Calculated properties

* beryllium dibromide (space group P3121), neutral interstitial Br (Br_{i}), 27-atom cell: r2SCAN net spin moment of the cell 1 μB, largest spin moment on one atom 0.357 μB
* SnSiC2 (space group P3m1), Bi substituting for Sn (site 3 of 3), 11.1% Bi: PW91 net spin moment of the cell 1 μB, largest spin moment on one atom 0.351 μB
* GeAsSe, neutral Ge-on-As antisite in a sheet, 24-atom cell: PBE+D3(BJ) net spin moment of the cell 1 μB, largest spin moment on one atom 0.425 μB
* HfWO5 (space group Pmm2), N on the O site (N_{O}) (site 6 of 6), 5% N: PBE net spin moment of the cell 1.001 μB, largest spin moment on one atom 0.270 μB
* GaAlO3 (space group R32), neutral vacancy on the Al sublattice (V_{Al}), 40-atom cell: revPBE+D3 net spin moment of the cell 3 μB, largest spin moment on one atom 0.243 μB
* GeHf5N8 (space group Pm), C on the N site (C_{N}) (site 4 of 8), 12.5% C: PBE net spin moment of the cell 1 μB, largest spin moment on one atom 0.452 μB
* wurtzite aluminium arsenide (space group P63mc), neutral H interstitial (H_{i}), 36-atom cell: LDA (remark: doubtful) net spin moment of the cell 0.258 μB, largest spin moment on one atom 0.018 μB
* YGa3N4 (space group P3m1), Ge on the N site (Ge_{N}) (site 1 of 4), 6.25% Ge: PBE net spin moment of the cell 1.019 μB, largest spin moment on one atom 0.162 μB